Simulation summary

NaHgP in P63mc
functional: PBE
remark: doubtful: it includes the strain energy of another functional's geometry
formation energy: -0.19 eV/atom

InSc3N4 in P-6m2
functional: RPBE
remark: doubtful: it includes the strain energy of another functional's geometry
formation energy: -1.12 eV/atom

Ti$_2$MoPt in Fm$\bar{3}$m, No. 225
functional: PBE
formation energy: -0.64 eV/atom

Ti$_7$CoSi$_8$ in Pm, No. 6
functional: PBEsol
formation energy: -0.74 eV/atom

Ge$_5$C$_7$ in Cm, No. 8
functional: LDA
remark: doubtful: it includes the strain energy of another functional's geometry
formation energy: 0.84 eV/atom

Cd$_5$ZnSSe$_5$ in Pm, No. 6
functional: PET-OMat-S (machine-learned potential)
formation energy: -0.63 eV/atom

TiScO$_3$ in R3c, No. 161
functional: PBE
remark: doubtful: it includes the strain energy of another functional's geometry
formation energy: -3.14 eV/atom

Si$_4$C$_3$Ge in R3m, No. 160
functional: r2SCAN+rVV10
formation energy: 0.02 eV/atom

In$_3$AsSb$_2$ in Imm2, No. 44
functional: PBE
formation energy: -0.16 eV/atom

InVS2Se2 in P3m1
functional: LDA
remark: doubtful: it includes the strain energy of another functional's geometry
formation energy: -0.46 eV/atom

NbWSSe$_3$ in P3m1, No. 156
functional: PBE+D3(BJ)
formation energy: -0.77 eV/atom

Sn$_5$CuO$_6$ in Pm, No. 6
functional: MACE-MPA-0 (machine-learned potential)
remark: doubtful: it includes the strain energy of another functional's geometry
formation energy: -1.25 eV/atom

MoGeSi in I4mm, No. 107
functional: PBE
formation energy: -0.30 eV/atom

Ti$_2$Ir$_3$Pt$_3$B$_2$ in P4mm, No. 99
functional: r2SCAN
formation energy: -0.47 eV/atom

MgSO4 in Cmcm
functional: r2SCAN+rVV10
remark: doubtful: it includes the strain energy of another functional's geometry
formation energy: -2.21 eV/atom
experimental value: formation enthalpy = -1284.9 kJ/mol (298 K)

SrCaMg$_4$Bi$_4$ in P2/m, No. 10
functional: SevenNet-l3i5 (machine-learned potential)
formation energy: -0.54 eV/atom